At the LAK ΔSCF on r²SCAN geometries level, a Ga atom (neighbours O at 1.81, 1.83 and 1.86 Å; H at 1.61 Å; nearest metal Ga at 2.82 Å; 1.61 Å from the defect) at an O vacancy holding two H (charge 0; as two H on metals; the missing O was bonded to 2 Ga and 1 Zn; nearest metals Zn at 1.7 Å, Ga at 1.9 Å, Ga at 2.1 Å, Ga at 3.1 Å and Zn at 3.3 Å) in amorphous InGaZnO_x (In/Ga/Zn molar ratio 1/2/1) (remark: not checked against measurements; a learned potential made the glass) shows a gallium 2p core-level binding energy minus its mean value in the film without defects of -0.15 eV. According to r²SCAN ΔSCF, a Ga atom (with a share of the trapped electrons; neighbours O at 1.83, 1.85 and 1.94 Å; nearest metal In at 2.57 Å; 1.59 Å from the defect) at an O vacancy (charge 0; the missing O was bonded to 1 In and 2 Ga; nearest metals In at 1.3 Å, Ga at 1.6 Å, In at 3.5 Å, Ga at 3.5 Å and Ga at 3.5 Å) in amorphous In-Ga-O with In:Ga = 1:1 (remark: not checked against measurements; a learned potential made the glass; includes a lasting rearrangement of the glass) has a gallium 2p core-level binding energy minus its mean value in the film without defects of -0.31 eV. At the r²SCAN ΔSCF level, a Ga atom (neighbours O at 1.86, 1.87, 1.90 and 1.91 Å; nearest metal Ga at 2.87 Å; 2.28 Å from the defect) at an O vacancy (charge +2; the missing O was bonded to 2 Ga and 1 Zn; nearest metals Ga at 2.0 Å, Ga at 2.3 Å, Zn at 2.5 Å, Ga at 3.1 Å and Ga at 3.4 Å) in amorphous Ga-Zn oxide (Ga:Zn = 2:1) (remark: not checked against measurements; a learned potential made the glass; includes a lasting rearrangement of the glass; without the cell's charged background, about 0.2 eV higher per unit of positive charge) shows a gallium 2p core-level binding energy minus its mean value in the film without defects of 0.87 eV. According to LAK ΔSCF on r²SCAN geometries, a Ga atom (with a share of the trapped electrons; neighbours O at 1.97, 2.00, 2.08 and 2.10 Å; nearest metal Ga at 2.52 Å; 1.55 Å from the defect) at an O vacancy with one H 2.2 Å away (charge -1; as H on metal; the missing O was bonded to 3 Ga; the metals nearest to the vacant site are Ga at 1.5 Å, Ga at 1.6 Å, Ga at 2.2 Å, In at 3.2 Å and Ga at 3.4 Å) in amorphous In-Ga-O with In:Ga = 1:5 (remark: not checked against measurements; a learned potential made the glass; metals trap two of the electrons, and in HSE06 such forms are almost never as stable as charge +1; without the cell's charged background, about 0.2 eV higher per unit of positive charge) has a gallium 2p core-level binding energy minus its mean value in the film without defects of -0.20 eV. According to HSE06 ΔSCF on r²SCAN geometries, gallium substituting for indium adjacent to an indium vacancy defect in bixbyite In2O3 (charge -1, on the In site with 6 O at 2.13 to 2.23 Å, atom: Ga with 5 O at 1.88 to 2.12 Å, part of the defect) (remark: such values missed their lab check, which had only other elements) has a Ga 2p XPS chemical shift vs. Ga on the In site (q = 0) of -0.37 eV. At the r²SCAN ΔSCF level, a substitutional gallium dopant adjacent to interstitial lithium in alpha-Ge (at the measured lattice, charge 0, atom: Ga with 4 Ge at 2.39 to 2.48 Å and 1 Li at 2.49 Å, part of the defect) (remark: such values missed their lab check, which had only other elements; one k-point can split like atoms by about 0.3 eV) shows a Ga 2p XPS chemical shift vs. Ga on the Ge site (q = -1) of 0.41 eV, an initial-state contribution to the Ga 2p core-level shift relative to substitutional Ga on the Ge site in charge state -1 of 0.43 eV and a final-state component of the Ga 2p CLS (vs. Ga_Ge with q = -1) of -0.02 eV. According to HSE06 ΔSCF, a Ga atom (bonded to 3 N at 1.86 to 1.88 Å; 0.0 Å from the defect's centre; 1.0 Å into the GaN from the interface) at a Ga dangling bond (backed by three N) (charge +1; 1.0 Å into the GaN from the interface) in a stack of SiO2-covered GaN(1-100) (remark: atoms' shifts narrowly missed their lab check; one small model of the interface) has a Ga 2p binding energy shift referenced to the average in the interior of defect-free GaN of 1.75 eV. At the r²SCAN ΔSCF level, a Ga atom (with a share of the trapped electrons; neighbours O at 1.83, 1.88 and 1.97 Å; nearest metal Ga at 2.42 Å; 1.53 Å from the defect) at an O vacancy (charge 0; the missing O was bonded to 2 Ga and 1 Zn; nearest metals Ga at 1.3 Å, Ga at 1.5 Å, Zn at 2.6 Å, Zn at 3.1 Å and Zn at 3.1 Å) in amorphous Ga-Zn-O with Ga:Zn = 1:5 (remark: not checked against measurements; a learned potential made the glass) shows a gallium 2p core-level binding energy minus its mean value in the film without defects of -0.47 eV. At the HSE06 ΔSCF on r²SCAN geometries level, tellurium substituting for arsenic in zinc-blende GaAs (F-43m) (charge +1, atom: Ga with 3 As at 2.43 Å and 1 Te at 2.68 Å, 2.7 Å from the defect) (remark: such values missed their lab check, which had only other elements; one k-point can split like atoms by about 0.3 eV) shows a Ga 2p XPS chemical shift relative to the defect-free host of 0.48 eV. According to HSE06 ΔSCF on r²SCAN geometries, a metal with a share of the trapped electrons at an O vacancy holding one H (charge -1; with two electrons trapped on metals) in amorphous In-Ga-Zn oxide (In:Ga:Zn = 3:1:2) (remark: not checked against measurements; a learned potential made the glass; without the cell's charged background, about 0.2 eV higher per unit of positive charge; most sites may ionize in a larger cell; some sites aren't minima in HSE06; most sites are probably less stable than at charge +1) has a Ga 2p core-level shift (CLS) averaged over 6 Ga sites and referenced to the mean Ga binding energy in the defect-free film of -0.62 eV, a Ga 2p CLS (min. of 6 Ga sites, site BE minus average Ga BE in the defect-free film) of -0.93 eV and a maximum ΔE_B(Ga 2p) over 6 Ga-occupied sites, referenced to the mean for Ga in the defect-free film of -0.38 eV. At the PBEsol ΔSCF on r²SCAN geometries level, molybdenum substituting for gallium in zinc-blende GaP (F-43m) (charge -1, atom: Ga with 4 P at 2.36 to 2.37 Å, 3.8 Å from the defect) (remark: such values missed their lab check, which had only other elements; one k-point can split like atoms by about 0.3 eV) shows a Ga 2p XPS chemical shift relative to the defect-free host of -0.45 eV. According to PBEsol ΔSCF on HSE06 geometries, a Ga atom (bonded to 1 S at 2.28 Å and 3 As at 2.49 to 2.54 Å; bonded to the added S; 2.5 Å into the In0.5Ga0.5As from the interface) at an As dangling bond (backed by one As, one Ga and one In) with S in place of the As (charge -2; 1.0 Å into the In0.5Ga0.5As from the interface) in a stack of Al2O3 on As-terminated In0.5Ga0.5As(001) (remark: atoms' shifts narrowly missed their lab check; one small model of the interface; the alloy is an ordered stand-in; includes a wider rearrangement of the stack) has a Ga 2p binding energy shift with respect to the same atom without the defect of -0.48 eV, an initial-state contribution to the Ga 2p core-level shift relative to the same atom without the defect of -0.60 eV and a contribution of final-state screening to the gallium 2p XPS shift compared with the same atom without the defect of 0.12 eV. According to HSE06 ΔSCF on r²SCAN geometries, a Ga atom (with a share of the trapped electrons; neighbours O at 1.93, 1.95 and 1.97 Å; nearest metal Zn at 2.60 Å; 1.29 Å from the defect) at an O vacancy (charge 0; the missing O was bonded to 2 Ga and 1 Zn; nearest metals Ga at 1.3 Å, Zn at 1.8 Å, Ga at 2.4 Å, Ga at 2.9 Å and Zn at 3.5 Å) in amorphous Ga-Zn-O with Ga:Zn = 5:1 (remark: not checked against measurements; a learned potential made the glass) has a gallium 2p core-level binding energy minus its mean value in the film without defects of -0.77 eV. According to LAK ΔSCF on r²SCAN geometries, a metal with a share of the trapped electrons at interstitial H (charge -1; with two electrons trapped on metals) in amorphous In-Ga-O with In:Ga = 2:1 (remark: not checked against measurements; a learned potential made the glass; without the cell's charged background, about 0.2 eV higher per unit of positive charge; most sites may ionize in a larger cell; some sites aren't minima in HSE06; most sites include a lasting rearrangement of the glass; most sites are probably less stable than at charge +1) has a Ga 2p core-level shift (CLS) averaged over 10 Ga sites and referenced to the mean Ga binding energy in the defect-free film of -0.56 eV, a Ga 2p CLS (min. of 10 Ga sites, site BE minus average Ga BE in the defect-free film) of -0.93 eV and a maximum ΔE_B(Ga 2p) over 10 Ga-occupied sites, referenced to the mean for Ga in the defect-free film of -0.24 eV. According to r²SCAN ΔSCF, a Ga atom (with a share of the trapped electrons; neighbours O at 1.84, 1.85 and 2.01 Å; nearest metal In at 2.68 Å; 1.64 Å from the defect) at an O vacancy (charge 0; the missing O was bonded to 2 In and 1 Ga; nearest metals In at 1.6 Å, Ga at 1.6 Å, In at 2.3 Å, In at 3.2 Å and Ga at 3.5 Å) in amorphous In-Ga-O with In:Ga = 3:1 (remark: not checked against measurements; a learned potential made the glass) has a gallium 2p core-level binding energy minus its mean value in the film without defects of -0.32 eV. At the r²SCAN ΔSCF level, a Ga atom (with a share of the trapped electrons; neighbours O at 1.87, 1.92 and 1.94 Å; nearest metal Ga at 2.46 Å; 4.96 Å from the defect) at interstitial H (charge -1; as a hydroxyl; nearest metals Zn at 2.4 Å, Zn at 2.5 Å, Ga at 2.6 Å, Ga at 2.8 Å and Zn at 3.0 Å) in amorphous Ga-Zn-O with Ga:Zn = 1:1 (remark: not checked against measurements; a learned potential made the glass; metals trap two of the electrons; includes a lasting rearrangement of the glass; without the cell's charged background, about 0.2 eV higher per unit of positive charge) shows a gallium 2p core-level binding energy minus its mean value in the film without defects of -0.50 eV. At the r²SCAN ΔSCF on HSE06 geometries level, a Ga atom (bonded to 3 O at 1.82 to 1.96 Å and 1 Zn at 2.40 Å; 2.0 Å from the defect's centre; 2.6 Å into the amorphous InGaZn4O7 from the interface) at an O vacancy (charge 0; 2.0 Å into the amorphous InGaZn4O7 from the interface) in a stack of HfO2 on InGaZn4O7 (both amorphous) (remark: atoms' shifts narrowly missed their lab check; one small model of the interface; includes a wider rearrangement of the stack; atoms move off their sites) shows a gallium 2p binding energy minus its average over the interior of the amorphous InGaZn4O7 lacking the defect of -0.74 eV. According to LAK ΔSCF on r²SCAN geometries, a Ga atom (with a share of the trapped electrons; neighbours O at 1.89, 1.90 and 1.91 Å; nearest metal Ga at 2.43 Å; 1.56 Å from the defect) at an O vacancy (charge 0; the missing O was bonded to 3 Ga; nearest metals Ga at 1.4 Å, Ga at 1.6 Å, Ga at 2.3 Å, Ga at 3.1 Å and Ga at 3.6 Å) in amorphous Ga2O3 (remark: not checked against measurements; a learned potential made the glass) has a gallium 2p core-level binding energy minus its mean value in the film without defects of -0.38 eV. At the HSE06 ΔSCF level, a Ga atom (bonded to 1 H at 1.92 Å and 4 N at 1.96 to 2.02 Å; bonded to the added H; 5.8 Å into the Al0.25Ga0.75N from the interface at the metal face (0001) of Al0.25Ga0.75N) at interstitial H (charge -1; 5.1 Å into the Al0.25Ga0.75N from the interface at the metal face (0001) of Al0.25Ga0.75N) in a stack of Al0.25Ga0.75N/Si3N4 heterostructure formed on the polar surfaces of Al0.25Ga0.75N (remark: atoms' shifts narrowly missed their lab check; one small model of the interface) shows a Ga 2p binding energy shift with respect to the same atom without the defect of -0.67 eV. According to r²SCAN ΔSCF, a Ga atom (neighbours O at 1.84, 1.85, 2.06 and 2.09 Å; H at 1.60 Å; nearest metal Zn at 2.98 Å; 1.6 Å from the defect) at an O vacancy holding one H (charge -1; as H on metal; the missing O was bonded to 3 In and 1 Ga; nearest metals Ga at 2.0 Å, In at 2.3 Å, In at 2.3 Å, In at 2.4 Å and Ga at 2.8 Å) in amorphous InGaZnO_x (In/Ga/Zn molar ratio 2/3/1) (remark: not checked against measurements; a learned potential made the glass; it may ionize in a larger cell; metals trap two of the electrons, and in HSE06 such forms are almost never as stable as charge +1; includes a lasting rearrangement of the glass; without the cell's charged background, about 0.2 eV higher per unit of positive charge) has a gallium 2p core-level binding energy minus its mean value in the film without defects of -0.43 eV. At the HSE06 ΔSCF level, a Ga atom (bonded to 1 H at 1.54 Å, 1 O at 1.86 Å and 2 Sb at 2.72 to 2.77 Å; 0.2 Å into the GaSb from the interface) in a stack of Al2O3 on GaSb(001) with Ga termination (remark: atoms' shifts narrowly missed their lab check; one small model of the interface) shows a core-level shift (CLS) of Ga 2p from its mean binding energy at interior sites of the GaSb of 0.07 eV. According to r²SCAN ΔSCF, a Ga atom (neighbours O at 1.82, 1.83, 1.84 and 1.90 Å; nearest metal In at 3.28 Å) in amorphous InGaZnO_x (In/Ga/Zn molar ratio 10/1/1) (pristine, quenched model 5) (remark: not checked against measurements; a learned potential made the glass) has a gallium 2p core-level binding energy minus its mean value in the film without defects of -0.33 eV. At the HSE06 ΔSCF on r²SCAN geometries level, a Ga atom (neighbours O at 1.83, 1.93 and 1.93 Å; H at 1.59 Å; nearest metal Zn at 2.80 Å; 1.59 Å from the defect) at an O vacancy holding one H (charge -1; as H on metal; the missing O was bonded to 2 In and 1 Ga; nearest metals Ga at 2.0 Å, In at 2.4 Å, In at 2.4 Å, Zn at 3.1 Å and Ga at 3.1 Å) in amorphous InGaZnO_x (In/Ga/Zn molar ratio 2/1/3) (remark: not checked against measurements; a learned potential made the glass; it may ionize in a larger cell; metals trap two of the electrons, and in HSE06 such forms are almost never as stable as charge +1; includes a lasting rearrangement of the glass; without the cell's charged background, about 0.2 eV higher per unit of positive charge) shows a gallium 2p core-level binding energy minus its mean value in the film without defects of -0.25 eV. According to PBEsol ΔSCF on HSE06 geometries, a Ga atom (bonded to 4 O at 1.80 to 1.92 Å; 4.8 Å from the defect's centre; 3.7 Å into the amorphous InGaZnO4 from the interface) at an O vacancy with added N (charge +5; 0.5 Å into the amorphous InGaZnO4 from the interface) in a stack of SiO2 on InGaZnO4 (both amorphous) (remark: atoms' shifts narrowly missed their lab check; one small model of the interface; includes a wider rearrangement of the stack; an unsure alignment; atoms move off their sites; the passivant doesn't stay bonded at the defect) has a gallium 2p binding energy minus its average over the interior of the amorphous InGaZnO4 lacking the defect of 0.36 eV, an initial-state part of ΔE_B(Ga 2p) w.r.t. the mean E_B of interior sites in amorphous InGaZnO4 with the defect absent of 0.37 eV and a ΔBE(Ga 2p), final-state component, w.r.t. avg. BE inside defect-free a-InGaZnO4 of -0.01 eV.